DFT results

hydroxylated monoclinic ZrO2(001), with 7.5 bridging OH per nm², reaction O-Ti(NMe2)3* + H2O → O-Ti(NMe2)2(OH)* + HNMe2 (co-reactant's ligand exchange; following O-H* + Ti(NMe2)4 → O-Ti(NMe2)3* + HNMe2; the grafted Ti is bonded to two O and one OH of the surface), 1.07 nm² cell; r²SCAN+rVV10; H-N distance at the transition state (a bond that the reaction forms) 1.34 Å; Ti-O distance at the transition state (a bond that the reaction forms) 2.36 Å; O-H distance at the transition state (a bond that the reaction breaks) 1.14 Å; Ti-N distance at the transition state (a bond that the reaction breaks) 2.13 Å; lower bound on the transition state's imaginary frequency 535 cm-1
monoclinic HfO2 (space group P21/c), Ba on Hf's site next to a vacancy of O, on the O site with 3 Hf neighbours at a mean 2.08 Å, net spin 0 μB at charge -2 and 1 μB at charge -3; HSE06 + one-dimensional multiphonon theory (remark: such values missed their lab check badly, and real capture can be far faster); direct multiphonon capture cross-section at 300 K (electron capture at charge -2) 1.8e-20 cm²; direct multiphonon capture cross-section at 150 K (electron capture at charge -2) 8.5e-23 cm²; direct multiphonon capture cross-section at 450 K (electron capture at charge -2) 2.3e-19 cm²; direct multiphonon capture coefficient at 300 K (electron capture at charge -2) 1.7e-13 cm³/s; activation energy of the capture cross-section near 300 K (electron capture at charge -2) 0.18 eV
amorphous In-Ga-Zn oxide (In:Ga:Zn = 1:1:2), Zn atom (bonded to 4 O; 3.95 Å from the defect) at an O vacancy holding one H (charge +1; as H on metal; the missing O was bonded to 1 In, 1 Ga and 2 Zn; nearest metals Ga at 1.8 Å, Zn at 2.2 Å, In at 2.5 Å, Zn at 2.9 Å and Ga at 3.2 Å); HSE06 on r²SCAN geometries (remark: such values missed their lab check; a learned potential made the glass); quadrupole coupling C_Q of ⁶⁷Zn 27.7 MHz
Mg/Si co-substituted wurtzite AlN with cation-site fractions of 8.33% Mg and 8.33% Si, (0001) thin film, +3% epitaxial strain, one Al<sub>40</sub>Mg<sub>4</sub>Si<sub>4</sub>N<sub>48</sub> SQS supercell, lowest unconstrained path found for ferroelectric switching of 48 f.u.; HSE06 on r²SCAN+rVV10 geometries; computed band gap (at the transition state) 4.2 eV